First-principles data

crystal  system  functional  remark  distance of the departing nitrogen atom from the attacked hafnium atom [Å]  d(Hf–O) between the attacked atom and the O from the molecule [Å]  interatomic distance between the reacting molecule's O and the migrating H [Å]  r(leaving N···transferred H) [Å]
amorphous phase of Hf₂Si₂O₅N₂  reaction Hf-N + H2O → Hf-OH + H-N of one molecule with one Hf-N bond, at one 2.01 Å bond picked for a low transition state, with the attacked Hf bonded to 3 O and 2 N, and the leaving N to 4 Hf at angles of 96°, 103° and 151° to the bond, with the molecule beside it, before it reacts  r2SCAN+rVV10  a learned potential made the glass; other bonds change too  2.04  2.59  0.99  2.35